Calculated properties

* TiIr4Al5 (space group P4/mmm): GGA-PBEsol single-crystal elastic constant C33 238.8 GPa, single-crystal elastic constant C44 135.3 GPa, polycrystalline Poisson's ratio ν (Hill average) 0.264, polycrystalline longitudinal sound velocity 5.536 km/s, polycrystalline shear wave velocity 3.135 km/s, θD from the mean sound velocity 431.7 K
* Sn4PbMgSe6 (space group P2/m), V_{Se}^{0} center (site 3 of 4), cell size N_atoms = 24: r²SCAN mean outward NN displacement Δr around the defect -0.151 Å, largest displacement magnitude among host-lattice atoms 0.305 Å
* MgZrTiO5 (space group C2/m): SevenNet-l3i5 (machine-learned potential) frequency of the lowest Γ-point optical mode (negative values denote imaginary frequencies) 23.69 cm^-1
* SnCdCuAgSe4 (space group I-4), S_{Se} center, 1 out of 20: HSE (remark: doubtful: it includes the strain energy of another functional's geometry) ΔE_sub 0.01 eV
* AlWO4 (space group C2/m), vanadium substituting for aluminum, 1 out of 8: r²SCAN net spin magnetisation per cell 2 Bohr magnetons, maximum site-projected spin moment 1.582 Bohr magnetons
* Zr3NbCu2 (space group P4/mmm), (110) surface, 9.3 Å film: HSE12s work function φ 3.83 eV
* Sr2LaF8 (space group Immm), (001) surface, 12.1 Å film: HSE DOS near EF (about ±0.2 eV) 0.309 states/eV per atom
* ZnAg4La (space group F-43m), Zr_{La} center, 1 out of 4: GGA-PBEsol DOS near EF (about ±0.4 eV) 0.477 states/eV per atom
* CoFe2 (space group P-3m1): PBEsol+DMFT maximum PM-phase persistent d-shell moment 1.921 Bohr magnetons, largest instantaneous d-shell magnetic moment 2.419 Bohr magnetons
* YScN2 (space group R-3m), neutral N vacancy, 28-atom cell: HSE calculated width of the largest electronic gap close to EF 0.878 eV, calculated energy separation between the highest filled and lowest empty states 0.000 eV
* Cu4Cd2Si2Te3S5 (space group Pm): HSE ρ_calc 4.976 g/cm3, mean distance to the closest neighbouring atom 2.321 Å, a 6.657 Å, length of lattice vector b 7.994 Å, c lattice constant 6.761 Å, β (conventional cell) 90.22 degrees
* ZrNa2Se3 (space group C2/m), Mg_{Na} center (site 1 of 3), 1 out of 12: PET-OMat-S (machine-learned potential) ΔE_sub 0.44 eV
* Ta2CuO6 (space group Imm2): SevenNet-l3i5+D3(BJ) (machine-learned potential) V/N 12.2 Å^3/atom
* CrSrBaO4 (space group P21/m), (010) slab, thickness t = 14.4 Å: HISS calculated energy band gap 3.96 eV
* HfS2 (space group Fd-3m): r²SCAN modulus of rigidity (Hill average) 33.80 GPa, E_Hill 82.57 GPa, single-crystal elastic constant C11 81.42 GPa, single-crystal elastic constant C12 33.42 GPa, single-crystal elastic constant C44 42.51 GPa, polycrystalline Poisson's ratio ν (Hill average) 0.222
* BiBa3O (space group R-3m), Si_{Bi} center, 1 out of 7: r²SCAN DOS near EF (about ±0.4 eV) 0.479 states/eV per atom